compound	space group	case	theory	remark	result	experimental value
NiPt₇	P4/mmm, no. 123	two widely spaced dopants	LDA (VWN)	-	N(E) within ~0.4 eV of EF 1.582 states/eV per atom; spin polarisation near the Fermi level -14.45 %; cell spin magnetic moment 3.804 μB; highest spin magnetic moment among all atomic sites 0.737 μB	-
NaLiBaCa₅N₂	Amm2, no. 38	-	PBEsol	-	N(E) within ~0.4 eV of EF 0.608 states/eV per atom; alloy formation enthalpy from the P6̄m2 parent compounds NaLiBa₆N₂ and NaLiCa₆N₂ 11.33 meV per atom	-
ordered InAs₀.₄Sb₀.₆	R3m, no. 160	substitutional magnesium on the indium site (MgIn) (site 2 of 5), dopant: Mg, 6.67%	PBEsol	doubtful	N(E) within ~0.4 eV of EF 0.141 states/eV per atom	-
PtHg₄	Im3̄m, no. 229	substitutional nickel on the platinum site (NiPt), sublattice concentration 1/5	PBE	-	N(E) within ~0.4 eV of EF 0.113 states/eV per atom	-
Hf2TiSe4Te2	P3m1	Br substituting for Te (next to 3 Hf), 25% Br	PBE+D3(BJ)	doubtful	N(E) within ~0.4 eV of EF 0.320 states/eV per atom	-
Si₄C₃Ge	Amm2, no. 38	neutral silicon vacancy defect (VSi) (next to 3 C), 32-atom host supercell	PBE	-	N(E) within ~0.4 eV of EF 0.095 states/eV per atom	-
CuCr₂Se₄	I4₁/amd, no. 141	-	PBEsol	-	N(E) within ~0.4 eV of EF 0.343 states/eV per atom; spin polarisation near the Fermi level 66.95 %; highest spin magnetic moment among all atomic sites 2.617 μB	CuCr2Se4 (spinel, Fd-3m): ordered moment = 2.8079 μB (for Cr, 4.2 K, B site)
CSi₃	Pm, no. 6	substitutional aluminum on the silicon site (AlSi) (site 9 of 9), sublattice concentration 1/18	optB86b-vdW	-	N(E) within ~0.4 eV of EF 0.119 states/eV per atom	-
α-Cr	-	neutral hydrogen interstitial (Hᵢ), 32-atom host supercell	PBEsol	-	N(E) within ~0.4 eV of EF 0.797 states/eV per atom	-
Sn₃CSi₁₂	P3m1, no. 156	-	PBE	-	N(E) within ~0.4 eV of EF 0.142 states/eV per atom; alloy formation enthalpy from the P3m1 parent compounds SnSi₃ and CSi₃ 16.70 meV per atom	-
AgAlSb₄O₁₂	P2/m, no. 10	neutral antimony vacancy defect (VSb) (site 1 of 2), 36-atom host supercell	r2SCAN	doubtful	N(E) within ~0.4 eV of EF 0.358 states/eV per atom	-
TaNbCN	I4̄m2, no. 119	-	r2SCAN	-	N(E) within ~0.4 eV of EF 0.390 states/eV per atom	-
Mg₂YB₆	P2/m, no. 10	substitutional hafnium on the yttrium site (HfY), sublattice concentration 1/4	optB88-vdW	-	N(E) within ~0.4 eV of EF 0.174 states/eV per atom	-
AlB2-type TiB₂	-	neutral boron vacancy defect (VB), 24-atom host supercell	LDA	-	N(E) within ~0.4 eV of EF 0.273 states/eV per atom	-
orthorhombic NiGe	Pnma	(010) surface, 3.5 Å film	LDA	-	N(E) within ~0.4 eV of EF 0.643 states/eV per atom	-
HfTi₂N₃	Immm, no. 71	-	PBE	-	N(E) within ~0.4 eV of EF 0.427 states/eV per atom	-
HfSiGe	F222, no. 22	-	PBE	-	N(E) within ~0.4 eV of EF 0.313 states/eV per atom	-
TaSTe	P6̄m2, no. 187	-	LDA	doubtful	N(E) within ~0.4 eV of EF 0.788 states/eV per atom	-
NbMoS₄	-	substitutional bismuth on the molybdenum site (BiMo) in a sheet, doped with 25% bismuth, biaxially strained in-plane by -1%	revPBE	-	N(E) within ~0.4 eV of EF 0.358 states/eV per atom	-
ordered PtGe₀.₂₅Si₀.₇₅	Pm, no. 6	substitutional antimony on the silicon site (SbSi) (site 3 of 3), sublattice concentration 1/12	r2SCAN	-	N(E) within ~0.4 eV of EF 0.256 states/eV per atom	-
In₂MnFeO₆	P6̄m2, no. 187	substitutional tin on the indium site (SnIn), dopant: Sn, 25%	r2SCAN	not the ground state	N(E) within ~0.4 eV of EF 0.168 states/eV per atom; spin polarisation near the Fermi level -31.26 %; cell spin magnetic moment 17.31 μB; highest spin magnetic moment among all atomic sites 3.788 μB	-
EuGe2-type CaSi2	P-3m1	neutral Ca vacancy, 27-atom cell	AM05	-	N(E) within ~0.4 eV of EF 0.249 states/eV per atom	-
TaSiAs	P4/nmm, no. 129	-	LAK	-	N(E) within ~0.4 eV of EF 0.222 states/eV per atom	-
pyrite-type PdSe₂	-	neutral palladium-on-selenium antisite (PdSe), 24-atom host supercell	rev-vdW-DF2	-	N(E) within ~0.4 eV of EF 0.591 states/eV per atom	-
Ta₂AgCu₃	P3m1, no. 156	-	LAK	-	N(E) within ~0.4 eV of EF 0.523 states/eV per atom	-
rock-salt ScP	Fm3̄m, no. 225	substitutional zirconium on the scandium site (ZrSc), dopant: Zr, 25%	LDA	-	N(E) within ~0.4 eV of EF 0.223 states/eV per atom	-
VNb2CN2	P-6m2	Sb substituting for V, 1 in 4	PBEsol	-	N(E) within ~0.4 eV of EF 0.438 states/eV per atom	-
tetragonal WSi₂	-	-	PBE	-	N(E) within ~0.4 eV of EF 0.137 states/eV per atom	-
post-perovskite CaIrO₃	-	neutral oxygen vacancy defect (VO) (5-fold site), 30-atom host supercell	PBEsol	-	N(E) within ~0.4 eV of EF 0.507 states/eV per atom	-
ordered Hf₀.₇₅Zr₀.₂₅N	P4/mmm, no. 123	-	LDA	-	N(E) within ~0.4 eV of EF 0.313 states/eV per atom	-
Fe₃NiB₂	Cmcm, no. 63	-	PBEsol	-	N(E) within ~0.4 eV of EF 0.828 states/eV per atom; spin polarisation near the Fermi level -17.36 %; highest spin magnetic moment among all atomic sites 1.808 μB	-
TiHfCN	R3m, no. 160	substitutional oxygen on the nitrogen site (ON), dopant: O, 25%	optB88-vdW	-	N(E) within ~0.4 eV of EF 0.325 states/eV per atom	-